rev-vdW-DF2 gives Ga in place of one Si atom in the top plane of the Ru/Si-terminated CsCl-type RuSi(110) surface a Ga height above the topmost atoms of the clean surface of 0.37 Å, a deviation of the gallium atom from the regular lattice position of 0.37 Å, a Ga–Ru nearest-neighbour distance of 2.64 Å, a Ga–Si nearest-neighbour distance of 2.91 Å, a net charge on gallium (Bader partitioning) of 0.35 e and a Δr_max (host atoms) of 0.06 Å.
rev-vdW-DF2 predicts that Ga substituting for one Al atom at a depth of 5.4 Å in Al-terminated Al3Ti(110) has a Ga height above the topmost atoms of the clean surface of -5.36 Å, a deviation of the gallium atom from the regular lattice position of 0.01 Å, a Ga–Al nearest-neighbour distance of 2.70 Å, a Ga–Ti nearest-neighbour distance of 2.85 Å, a net charge on gallium (Bader partitioning) of -1.07 e and a Δr_max (host atoms) of 0.01 Å.
rev-vdW-DF2 gives Ga-substituted hexagonal MoSi2(10-11) (one Mo site, 4.6 Å below the Si-terminated surface) a Ga height above the topmost atoms of the clean surface of -4.49 Å, a deviation of the gallium atom from the regular lattice position of 0.07 Å, a Ga–Si nearest-neighbour distance of 2.60 Å, a Ga–Mo nearest-neighbour distance of 3.15 Å, a net charge on gallium (Bader partitioning) of 0.27 e and a Δr_max (host atoms) of 0.19 Å.
rev-vdW-DF2 gives a single Ga_Ir defect on a site 4.6 Å under the stepped (211) surface of Ir a Ga height above the topmost atoms of the clean surface of -4.60 Å, a deviation of the gallium atom from the regular lattice position of 0.01 Å, a Ga–Ir nearest-neighbour distance of 2.71 Å, a net charge on gallium (Bader partitioning) of 0.81 e and a Δr_max (host atoms) of 0.03 Å.
rev-vdW-DF2 predicts that the Ga_Cu defect 3.6 Å below the Cu(100) surface has a Ga height above the topmost atoms of the clean surface of -3.52 Å, a deviation of the gallium atom from the regular lattice position of 0.03 Å, a Ga–Cu nearest-neighbour distance of 2.56 Å, a net charge on gallium (Bader partitioning) of 0.26 e and a Δr_max (host atoms) of 0.06 Å.
rev-vdW-DF2 predicts that substitutional Ga on the Ni site 4.4 Å below the Ni-terminated δ-Ni2Si(100) surface (axes b < a < c) has a Ga height above the topmost atoms of the clean surface of -4.31 Å, a deviation of the gallium atom from the regular lattice position of 0.26 Å, a Ga–Ni nearest-neighbour distance of 2.43 Å, a Ga–Si nearest-neighbour distance of 2.55 Å, a net charge on gallium (Bader partitioning) of 0.40 e and a Δr_max (host atoms) of 0.28 Å.